Simulation summary

rev-vdW-DF2 predicts that Cu(111) with adsorbed CH3NC(CH3)NCHO has a shortest N–Cu bond length between adsorbate and surface of 2.01 Å, a shortest O–Cu bond length between adsorbate and surface of 2.04 Å, a longest C–N bond in the adsorbed species of 1.47 Å, a C–C bond length in the adsorbate of 1.51 Å and a r(C–O) within the adsorbate of 1.25 Å.